Computed values

| formula | symmetry | case | expt. | functional | remark | result |
|---|---|---|---|---|---|---|
| NaBiSe<sub>2</sub> | No. 166 | - | - | r2SCAN+rVV10 | - | volume 26 Å³/atom |
| CsNaCdS<sub>2</sub> | No. 119 | - | - | HSE06 | - | theoretical E<sub>g</sub> (direct) 2.72 eV |
| Na<sub>4</sub>ZnO<sub>3</sub> | No. 9 | - | - | r2SCAN+U | - | formation energy from the elements -1.5 eV atom⁻¹ |
| Zn<sub>4</sub>MnSe<sub>4</sub>S | No. 44 | (1 5 2) slab | - | r2SCAN | - | surface energy σ 0.5 J/m² |
| HfTa<sub>3</sub>C<sub>4</sub> | No. 221 | - | - | a learned potential, at 300 K with vibrations, on a structure that the potential relaxed and DFT didn't | - | MLIP atomic volume at room temperature with phonon contributions 11.40 Å³/atom |
| magnesium orthosilicate | No. 36 | - | Mg2SiO4 (Pnma): formation enthalpy = -2174 kJ/mol (298 K) | the RPA on formation and cohesion (on r2SCAN's orbitals) | - | atomisation energy per atom within the random phase approximation (RPA) 5.39 eV atom⁻¹; ACFDT-RPA formation energy -2.95 eV atom⁻¹ |
| rock-salt calcium telluride | No. 225 | - | density = 4.33 g/cm³ (B1), cohesive energy = 662 kJ/mol (heats of formation) | r2SCAN+rVV10 | - | volumetric mass density 4.35 g/cm^3; E<sub>coh</sub> 4.29 eV atom⁻¹ |
| Ca<sub>2</sub>ZrO<sub>4</sub> | No. 55 | - | - | r2SCAN+rVV10 | - | modulus of rigidity 75 GPa; Young's modulus E 191 GPa |
| PbNbF6 | C2/m | - | - | r2SCAN | the magnetic order is undecided | site magnetic moment (max.) 0.49 Bohr magnetons; J<sub>s</sub> 0.07 T; energetic preference for ferromagnetism over the lowest-lying alternative ordering 0.0 meV per magnetic atom |
| cubic quadruple perovskite SrMn<sub>7</sub>O<sub>12</sub> | - | (3 1 0) slab | - | r2SCAN | - | surface energy σ 1.4 J/m² |
| SrAuIn3 | I4mm | - | - | r2SCAN | - | volumetric mass density 7.90 g/cm^3; energy relative to competing phases -21 meV atom⁻¹; E<sub>coh</sub> 3.05 eV atom⁻¹; electronic DOS g(E<sub>F</sub>) 0.37 per eV per atom |
| V<sub>8</sub>Ga | No. 148 | (02-21) slab | - | r2SCAN | - | surface energy σ 2.4 J/m² |
| Cs<sub>2</sub>TaCl<sub>6</sub> | No. 225 | - | - | r2SCAN | - | tensile strain at maximum stress 24 %; [100] ideal tensile strength 1.72 GPa |
| cobalt dioxide | No. 12 | - | - | r2SCAN+U | - | modulus of rigidity 50 GPa; Young's modulus E 133 GPa |
| Co3Ga2 | P4/mmm | - | - | r2SCAN | - | formation energy from the elements -0.1 eV atom⁻¹ |
| AgTe<sub>3</sub> | No. 229 | (1 0 0) slab | - | r2SCAN+rVV10 | - | surface energy σ 0.4 J/m² |
| Y<sub>3</sub>NiAlSe<sub>7</sub> | No. 173 | - | - | r2SCAN | - | bulk modulus K 57 GPa |
| Rb<sub>3</sub>TlF<sub>6</sub> | No. 139 | - | - | r2SCAN | - | total magnetic moment per atom 0.0 μB/atom |
| TiFeNi<sub>14</sub> | No. 123 | (1 0 1) slab | - | r2SCAN | - | surface energy σ 2.2 J/m² |
| NbNiGe | No. 62 | - | - | r2SCAN | - | volumetric mass density 8.78 g/cm^3; energy relative to competing phases -99 meV atom⁻¹; E<sub>coh</sub> 5.50 eV atom⁻¹; electronic DOS g(E<sub>F</sub>) 0.54 per eV per atom |
| magnesium chloride diammoniate | No. 74 | (0 1 1) slab | - | r2SCAN+rVV10 | - | surface energy σ 0.2 J/m² |
| magnesium metaborate | No. 60 | - | - | HSE06 | - | theoretical band-gap energy 7.0 eV |
| KLi2As | Pmmn | - | - | the RPA on formation and cohesion (on r2SCAN's orbitals) | from grey As | ACFDT-RPA formation energy -0.707 eV atom⁻¹ |
| Ti5GeSi2 | Cmcm | - | - | r2SCAN | - | formation energy from the elements -0.8 eV atom⁻¹ |